Computed values

MgCdZnTe3 (space group R3m, rhombohedral) was studied in r²SCAN+rVV10, where its hole mass (harmonic mean over directions) equals 0.307 m_e.

Within r²SCAN, Sr4SSe3 (space group Pmmm) is found to have a hole mass (harmonic mean over directions) of 0.494 m_e.

Within HSE, CsNaCdO2 (space group C2/m, monoclinic) (remark: doubtful) is found to have a hole mass (harmonic mean over directions) of 2.515 m_e.

Within GGA-PBEsol, NaBeAs (space group P4/nmm) is found to have a hole mass (harmonic mean over directions) of 0.267 m_e, a shear modulus (Hill average) of 31.96 GPa, a Young's modulus (Hill average) of 78.29 GPa, an elastic constant C11 of 120.5 GPa and an elastic constant C12 of 20.15 GPa.

ScZnAsO (space group R-3m, rhombohedral) was studied in BLYP, where its hole mass (harmonic mean over directions) equals 0.316 m_e.

Within MS1, NaAg3TiSe4 (space group P-43m) is found to have a hole mass (harmonic mean over directions) of 0.607 m_e.

Ac4N2TeSeI2 (space group Cm, monoclinic) was studied in r²SCAN, where its hole mass (harmonic mean over directions) equals 1.760 m_e, its highest zone-centre vibration of the computed cell equals 460.6 cm⁻¹ and its energy of mixing from Ac2NSeI and Ac2NTeI in the C2/m structure equals 10.78 meV/atom.

Within r²SCAN, NaLiZn2I6 (space group Cm, monoclinic) (remark: doubtful) is found to have a hole mass (harmonic mean over directions) of 0.855 m_e.

Within MS1, KYSSe (space group R3m, rhombohedral) is found to have a hole mass (harmonic mean over directions) of 0.592 m_e.

Sc2InYN4 (space group Cmmm) was studied in GGA-PBEsol (remark: doubtful: two programs disagree under PBEsol), where its hole mass (harmonic mean over directions) equals 0.744 m_e.

ScGe2SbSeS4 (space group Cm, monoclinic) was studied in r²SCAN, where its hole mass (harmonic mean over directions) equals 0.317 m_e and its highest zone-centre vibration of the computed cell equals 314.1 cm⁻¹.

chalcopyrite ZnSiN2 was studied in GLLB-SC, where its hole mass (harmonic mean over directions) equals 1.411 m_e.

MgAgGaSe2S (space group P1, triclinic) was studied in r²SCAN, where its hole mass (harmonic mean over directions) equals 0.982 m_e, its highest zone-centre vibration of the computed cell equals 381.7 cm⁻¹ and its energy of mixing from MgAgGaSe3 and MgAgGaS3 in the Cm structure equals -4.575 meV/atom.

BaCaLi2P2 (space group P-3m1, trigonal) was studied in r²SCAN-L, where its hole mass (harmonic mean over directions) equals 0.291 m_e.

MgCdZn2S4 (space group I-42m) was studied in GGA-PBEsol, where its hole mass (harmonic mean over directions) equals 0.427 m_e, its shear modulus (Hill average) equals 24.24 GPa, its Young's modulus (Hill average) equals 65.01 GPa, its elastic constant C11 equals 85.12 GPa, its elastic constant C12 equals 58.18 GPa and its elastic constant C13 equals 58.61 GPa.

InAl2P2Sb (space group Cm, monoclinic) was studied in MN15-L (remark: doubtful), where its hole mass (harmonic mean over directions) equals 0.281 m_e.

Within r²SCAN+rVV10, Cd3ZnS2Te2 (space group R3m) is found to have a hole mass (harmonic mean over directions) of 0.285 m_e.

SnGe3S8 (space group P1, triclinic) was studied in r²SCAN, where its hole mass (harmonic mean over directions) equals 0.803 m_e, its highest zone-centre vibration of the computed cell equals 415.1 cm⁻¹ and its energy of mixing from SnS2 and GeS2 in the Pna21 structure equals -0.771 meV/atom.

BaSrLu2Se6 (space group Cm, monoclinic) was studied in r²SCAN+D3(BJ), where its hole mass (harmonic mean over directions) equals 0.759 m_e.

Sn3GeS6Se2 (space group P3m1, trigonal) was studied in mBEEF, where its hole mass (harmonic mean over directions) equals 0.555 m_e.

Within GGA-PBEsol, KRhTe2 (space group R-3m, rhombohedral) (remark: doubtful) is found to have a hole mass (harmonic mean over directions) of 0.554 m_e.

Mg2In2Se5 (space group P-3m1) was studied in PBEsol+D3(BJ), where its hole mass (harmonic mean over directions) equals 0.441 m_e.

BeMg4S4Te (space group R3m, rhombohedral) was studied in GGA-PBEsol, where its hole mass (harmonic mean over directions) equals 0.406 m_e.

Within GGA-PBEsol, K2Ag2Cd2SeS3 (space group P1, triclinic) is found to have a hole mass (harmonic mean over directions) of 0.920 m_e, a shear modulus (Hill average) of 7.96 GPa, a Young's modulus (Hill average) of 21.16 GPa, a highest zone-centre vibration of the computed cell of 344.8 cm⁻¹, a Poisson's ratio (Hill average) of 0.329 and a longitudinal speed of sound in a polycrystal of 2.660 km/s.

Within r²SCAN, MgZn2SSe2 (space group I-4m2) is found to have a hole mass (harmonic mean over directions) of 0.410 m_e.

AuBO2 (space group C2/c, monoclinic) was studied in MGGAC, where its hole mass (harmonic mean over directions) equals 1.935 m_e.

Within r²SCAN+D4, AlGa3Se4 (space group C2, monoclinic) (remark: doubtful) is found to have a hole mass (harmonic mean over directions) of 0.626 m_e.

Ag5ScF8 (space group C2/m, monoclinic) was studied in DFT-LDA (remark: doubtful), where its hole mass (harmonic mean over directions) equals 2.914 m_e.

Sr2ZnO3 (space group Immm, orthorhombic) was studied in DFT-LDA (remark: doubtful), where its hole mass (harmonic mean over directions) equals 1.301 m_e.

Cd2VO4 (space group C2/m, monoclinic) was studied in r²SCAN (remark: doubtful), where its hole mass (harmonic mean over directions) equals 2.325 m_e.

SrYAgS3 (space group Cmcm, orthorhombic) was studied in r²SCAN, where its hole mass (harmonic mean over directions) equals 0.651 m_e.

Within r²SCAN, Sc6GaN7 (space group I4/mmm, tetragonal) is found to have a hole mass (harmonic mean over directions) of 0.364 m_e.